DFT results

C (Fd-3m), O–O complex (OC–OC), charge +1, spin 1/2, about Cs symmetry, nucleus: C with 4 C at 1.47 to 1.55 Å, 1.47 Å from the atom with the most spin, mean of 2 alike by DFT-HSE06 -> ¹³C Fermi contact term a -29.3 MHz, dipolar ¹³C hyperfine coupling constant T (A∥ = a_iso + 2T) 1.16 MHz, atomic spin population (Voronoi partitioning) -0.003 electrons, s-projected spin magnetization within the atom's PAW sphere -0.005 electrons, Np↑ − Np↓ in the atom's PAW sphere -0.019 electrons
HfZrO4 (hafnium zirconium oxide) (Pc), H–La complex (H_i–La_Zr), polar orthorhombic phase, Hf and Zr in alternate (001) planes, charge -2, C1 symmetry, local vibrational mode: the 2nd highest of 3 by DFT-r2SCAN -> mode kinetic energy fraction on the defect H 0.95, mode kinetic energy fraction on O at 2.28 Å from the defect's H 0.02
monoclinic HfO2 (P21/c), Al on Hf's site next to a vacancy of O, on the O site with 3 Hf neighbours at a mean 2.08 Å, net spin 1 μB at charge +2 and 0 μB at charge +1, in a metastable form at charge +1 by DFT-HSE06 (remark: the host also self-traps holes; from an extrapolated curve; such barriers missed their lab check, and real ones can be far lower) -> ΔEb for h⁺ capture (Marcus), initial charge state +1 0.13 eV
Sn on Zn's site near the interface of amorphous Al2O3 on amorphous InGaZn4O7, 2.7 Å into the amorphous InGaZn4O7 from interface 2, at a site bonded to 4 O, Fermi level at the VBM of amorphous InGaZn4O7, against grey Sn and hcp Zn by DFT-r2SCAN (remark: one site in one model; not checked against measurements) -> defect formation energy E_f for q = +2 -1.61 eV, defect formation energy E_f for q = +1 0.51 eV